[r2SCAN+rVV10] La4IrTe2S (#10): electronic density of states at the Fermi level N(E_F) = 0.72 per eV per atom
[r²SCAN] CoRu7 (#187): electronic density of states at the Fermi level N(E_F) = 0.98 per eV per atom
[r2SCAN+rVV10] CaLa4As5 (#71): electronic density of states at the Fermi level N(E_F) = 0.60 per eV per atom
[r²SCAN] MgPd4Sn (C2/m): electronic density of states at the Fermi level N(E_F) = 0.37 per eV per atom
[r²SCAN] Tl2UTe3O12 (#166): electronic density of states at the Fermi level N(E_F) = 0.095 per eV per atom
[r²SCAN] Sc3MgPd4 (#139): electronic density of states at the Fermi level N(E_F) = 0.55 per eV per atom
[r²SCAN] Ag8As (#139): electronic density of states at the Fermi level N(E_F) = 0.28 per eV per atom
[r²SCAN] C15 ZrZn2 (#227): electronic density of states at the Fermi level N(E_F) = 0.44 per eV per atom
[r²SCAN] La2Pd5Zn4 (#69): electronic density of states at the Fermi level N(E_F) = 0.41 per eV per atom
[r²SCAN] ZrCr2Al4 (#139): electronic density of states at the Fermi level N(E_F) = 0.16 per eV per atom
[r²SCAN] Dy3Co6Sn5 (#71): electronic density of states at the Fermi level N(E_F) = 0.61 per eV per atom
[r²SCAN] La3Au4Zn2 (#12): electronic density of states at the Fermi level N(E_F) = 0.70 per eV per atom
[r²SCAN] HfTiZn6 (#123): electronic density of states at the Fermi level N(E_F) = 0.58 per eV per atom
[r²SCAN] La3Cu9Ga2 (#71): electronic density of states at the Fermi level N(E_F) = 0.51 per eV per atom
[r²SCAN] Sr8Rh5 (Pm-3m): electronic density of states at the Fermi level N(E_F) = 0.84 per eV per atom
[r²SCAN] ZrAu4Zn3 (R-3m): electronic density of states at the Fermi level N(E_F) = 0.40 per eV per atom
[r²SCAN] BaLaAg3 (Cmcm): electronic density of states at the Fermi level N(E_F) = 0.62 per eV per atom
[r²SCAN] LaPtZn4 (#51): electronic density of states at the Fermi level N(E_F) = 0.53 per eV per atom
[r²SCAN] Ti5Nb2Mo5 (#12): electronic density of states at the Fermi level N(E_F) = 0.96 per eV per atom
[r²SCAN] ScMgPt2 (#123): electronic density of states at the Fermi level N(E_F) = 0.32 per eV per atom
[r²SCAN] CrGa2Al8 (#12): electronic density of states at the Fermi level N(E_F) = 0.34 per eV per atom
[r²SCAN] Hf4CoCu (P4/mmm): electronic density of states at the Fermi level N(E_F) = 0.65 per eV per atom
[r²SCAN] Eu2Zn2P3 (#12): electronic density of states at the Fermi level N(E_F) = 0.13 per eV per atom
[r²SCAN] NbNi5Zn4 (#123): electronic density of states at the Fermi level N(E_F) = 0.43 per eV per atom